Simulation summary

[the study of doping limits (r2SCAN+rVV10, against HSE06's band edges)] PbLa2Se4 in I-42d: n-type doping limit (E_CBM − EF) = 0.68 eV, EF − EV at the p-type doping limit = 1.38 eV